Simulation summary

MgPb3S2Se2 in R3m by DFT-PBEsol → lowest zone-center optical phonon frequency (negative if imaginary) 40.25 1/cm
W4AlSe8 in F-43m, (001) surface, 10.1 Å film by HSE03 (remark: doubtful: it includes the strain energy of another functional's geometry) → surface energy per unit area 0.30 J m⁻²
Sr3SnGe2F18 in R32 by GAM → average electron effective mass 0.71 mₑ
Au5Ag4 in I4/mmm, tetragonal, Ga-for-Au substitution (GaAu) (next to 4 Ag and 8 Au), 1 of 15 replaced by DFT-PBEsol (remark: doubtful) → N(E) within ~0.4 eV of EF 0.304 states/eV per atom
Ni2Al9 in P21/c, neutral Al-on-Ni antisite, 44-atom cell, Al-rich by DFT-PBEsol → formation energy E_f 1.21 eV
LaPtGa2Al4 in P4/mmm, tetragonal by DFT-HSE06 → N(E) within ~0.4 eV of EF 0.174 states/eV per atom
WMoS4, neutral antisite S on the W sublattice (SW) in a sheet, simulation box of 24 atoms by HSEsol → electron affinity χ 5.22 eV
rock-salt InAs in Fm-3m by DFT-HSE06 (remark: doubtful) → N(E) within ~0.4 eV of EF 0.483 states/eV per atom
Mo2PtPd6 (100) surface in C2/m, monoclinic, t_film = 11.0 Å by EAM (force field) → surface energy per unit area 1.55 J m⁻²
Bi2O2ClBr in P4mm, Hf substituting for Bi (site 2 of 2), 1 in 8 by r2SCAN+D3(BJ) (remark: doubtful) → net spin magnetic moment per cell 0.334 μ_B, largest local spin magnetic moment μ_spin 0.042 μ_B
Ag6TaNbS8 in P-4m2, neutral Cu interstitial, 32-atom cell, from the pure elements by DFT-r2SCAN → formation energy E_f 1.23 eV
La3Ga3Al in P-1, triclinic, neutral antisite Al on the Ga sublattice (AlGa) (next to 1 Al and 1 Ga), vs. pure elements, 28 atoms/cell by DFT-HSE06 (remark: doubtful: it includes the strain energy of another functional's geometry) → formation energy E_f 0.50 eV
beta-Mn3Al9Si, Ga-for-Al substitution (GaAl) (13-fold site), 1 of 18 replaced by SOGGA11 (remark: doubtful) → ΔE_sub 0.34 eV
CsKH2Br4 in I422, tetragonal by HSE12s → theoretical energy gap 5.57 eV
iron dinitride in Pnnm, orthorhombic by DFT-HSE06 → net spin moment 0.00 μ_B/atom
Nb2WMo6 (110) surface in C2/m, monoclinic, t_film = 8.4 Å by DFT-HSE06 → E_vac − EF 3.95 eV
Ga4AlN2P3 in R3m, (11-20) surface, 7.2 Å film by HSE12s (remark: doubtful: this k-mesh is coarse for a metal) → electron affinity χ 3.92 eV
W3ReSSe7 in P1, triclinic, vanadium-for-W substitution (next to 2 S and 4 Se), 1 of 6 replaced by HSE06+D3(BJ) → N(E) within ~0.4 eV of EF 0.180 states/eV per atom
delafossite ScCuO2 in R-3m, rhombohedral, Bi-for-Cu substitution (BiCu), 1 of 7 replaced by PBEsol+U → net spin magnetic moment per cell 2 μ_B
Zr2IrPt3Si4 in P-4m2, tetragonal, neutral Si self-interstitial (Si_{i}), vs. pure elements, 40 atoms/cell by r2SCAN-L (remark: doubtful: it includes the strain energy of another functional's geometry) → formation energy E_f 3.53 eV
L10 VRh, Ru-for-vanadium substitution (Ru_{V}), 1 of 16 replaced by SevenNet-l3i5 (machine-learned potential) → ΔE_sub -0.01 eV
Rh8Pt3 in C2/m, monoclinic, neutral Rh monovacancy (VRh) (site 1 of 4), simulation box of 33 atoms by DFT-r2SCAN → N(E) within ~0.4 eV of EF 1.409 states/eV per atom
ScZr3Sn2 in P-4m2, tetragonal, neutral Zr monovacancy (VZr) (8-fold site), simulation box of 24 atoms by DFT-PBEsol → N(E) within ~0.4 eV of EF 0.924 states/eV per atom
SrSnS3 in Cmcm, orthorhombic, neutral Sr self-interstitial (Sr_{i}), vs. pure elements, 30 atoms/cell by DFT-HSE06 (remark: doubtful: it includes the strain energy of another functional's geometry) → formation energy E_f 0.46 eV
Fe2CoNi (11-20) surface in R3m, rhombohedral, t_film = 3.7 Å by DFT (LDA) → E_vac − EF 4.09 eV
GaAl6N3P4 in R3m, neutral Ga-on-Al antisite (site 5 of 6), 42-atom cell, from the pure elements by DFT-PBEsol (remark: doubtful: the cell isn't fully relaxed) → formation energy E_f 0.33 eV
Li3NdBi2 (11-20) surface in P-3m1, trigonal, t_film = 4.7 Å by PBEsol+SOC → E_vac − EF 3.62 eV
Y4SiSeS2 in P2/m, monoclinic, Hf-for-Y substitution (HfY) (next to 3 S, 1 Se and 2 Si), 1 of 16 replaced by DFT-PBEsol → N(E) within ~0.4 eV of EF 0.344 states/eV per atom
B1 cadmium sulfide, Pd-for-Cd substitution (PdCd), 1 of 27 replaced by DFT-PBEsol → theoretical E_gap (HOMO-LUMO) 0.100 eV
MoIrCo3Ni3 in P-4m2, tetragonal, Al-for-Ni substitution (AlNi) (next to 4 Co, 4 Ir and 4 Ni), 1 of 12 replaced by DFT-r2SCAN → N(E) within ~0.4 eV of EF 0.953 states/eV per atom, spin polarization near the Fermi level -10.32 %, largest local spin magnetic moment μ_spin 1.626 μ_B
TaNiAl2 in P4/mmm, (110) surface, 6.0 Å film by DFT (LDA) → E_vac − EF 4.67 eV
L12 TiPt3 in Pm-3m by r2SCAN+D3(BJ) → N(E) within ~0.4 eV of EF 0.665 states/eV per atom